[r²SCAN] non-crystalline InGaZnO4 formed by cooling at 3 kelvin per picosecond, O atom (bonded to 1 In and 3 Ga; to 3 Ga without the defect; 2.63 Å from the defect) at an O vacancy (charge +2; the missing O was bonded to 2 In and 2 Ga; nearest metals Ga at 2.0 Å, Ga at 2.3 Å, In at 2.5 Å, In at 2.5 Å and Ga at 3.0 Å) (remark: such values missed their lab check; a learned potential made the glass): ¹⁷O NMR quadrupolar coupling parameter C_Q = 1.83 MHz, electric field gradient asymmetry parameter = 0.89